O dangling bond (backed by two Al) with F in place of the O near the interface of amorphous Al2O3 on monolayer WSe2, in the amorphous Al$_{2}$O$_{3}$, 1.5 Å away from interface 1
functional: HISS
remark: one site in one model; shallow levels aren't counted
stable charge across the gap of monolayer WSe2: 0.00 e